Simulation summary

| crystal | case | method | remark | Si–C distance for the scissile bond (attacked to departing atom) [Å] | r(Si_attacked–Br_molecule) [Å] | Br(molecule)–H(transferred) distance [Å] | separation between the departing carbon and the hydrogen being transferred [Å] |
|---|---|---|---|---|---|---|---|
| Si32C16O48H32 model of organosilicate glass (SiCOH) in which one bridge in four is CH2 | reaction Si-C + HBr → Si-Br + H-C of one molecule with one Si-C bond, in the reacted structure, from one site chosen for its low-lying saddle point, scissile bond 1.87 Å, target Si with a first shell of 2 O and 2 C, leaving C with 2 H and 2 Si at 109°, 110° and 111° to the scissile bond | r²SCAN+rVV10 | the glass is a bond-switching model | 4.05 | 2.25 | 2.64 | 1.09 |
| amorphous SiOC (9 at.% C, no H, modeled as Si42C10O64) | reaction Si-C + HBr → Si-Br + H-C of one molecule with one Si-C bond, in the product, for one typical 1.85 Å Si–C bond, with the attacked Si bonded to 3 O and 1 C and the leaving C to 4 Si at 106°, 114° and 122° to the bond | r²SCAN+rVV10 | the glass is a bond-switching model | 3.62 | 2.18 | 4.58 | 1.08 |